First-principles data

Task: estimate the r2SCAN result for Mg2Cu3Zn (space group No. 194).
Answer: formation energy -0.17 eV atom⁻¹

Q: What does perturbation theory (r²SCAN) give for Ca3Al2As4 (space group No. 15)?
A: The high-frequency dielectric constant used as input to AMSET is 8.4.

Q: What does r²SCAN+rVV10 give for a (001)-oriented surface of Sr3Rh (space group No. 12)?
A: The E_surf is 0.30 J/m2.

Q: What does HSE06 give for CrTiNbO6 (space group No. 113) (wavelength: 193)?
A: The 193 nm refractive index calculated with the HSE06 hybrid functional is 2.32 and the HSE06 birefringence at 193 nm is 0.070.

Q: What does r²SCANh give for CaCdTaN3 (space group No. 9)?
A: The calculated VBM–CBM gap is 3.00 eV.

Q: What does PBEsol give for Hf3Al2Ge2 (space group No. 71)?
A: The net magnetization is 0.00 μ_B/atom.

Task: estimate the r2SCAN result for In11S16 (space group No. 166).
Answer: Allen-Dynes logarithmic average frequency ω_ln calculated with the r2SCAN functional 24.4 meV and twice the first moment of the Eliashberg function α²F(ω) in r2SCAN 146 meV²

Task: estimate the r2SCAN result for a (110)-oriented surface of Zr5Te4 (space group No. 87).
Answer: E_surf 0.49 J/m2

Task: estimate the r2SCAN result for a (110)-oriented surface of copper manganese arsenide (MnCuAs) (space group No. 62).
Answer: E_surf 0.87 J/m2

Task: estimate the anisotropic Eliashberg theory in r²SCAN result for LaMg3 (space group No. 225).
Answer: r2SCAN superconducting critical temperature from the anisotropic Eliashberg equations 0.0 K

Q: What does r²SCAN+U, harmonic give for AlTiBO5 (space group No. 14)?
A: The softest zone-centre optic mode frequency (r²SCAN+U, negative when imaginary) is 152 1/cm, the highest Γ-point phonon frequency without LO-TO splitting (r2SCAN+U) is 1088 1/cm, the wavenumber of the softest cell-doubling mode from r²SCAN+U (negative when imaginary) is 90 1/cm, the wavenumber of the largest imaginary mode at the r²SCAN+U level (written as negative, 0 if absent) is 0 1/cm, the highest lattice vibrational frequency at the r2SCAN+U level is 1175 1/cm and the r²SCAN+U mean phonon frequency ⟨ω⟩ is 527 1/cm.

Q: What does HSE06 give for Li5Al10Nb3V2N20 (space group No. 4)?
A: The calculated VBM–CBM gap is 2.88 eV.